tetragonal MnMgSe₂ (space group No. 123), at 10 GPa
functional: HSE06
remark: not the ground state
maximum local spin moment: 4.602 Bohr magnetons

tetragonal GaInLi₂Se₄ (space group No. 121)
functional: PBEsol
volume: 23.3 Å^3/atom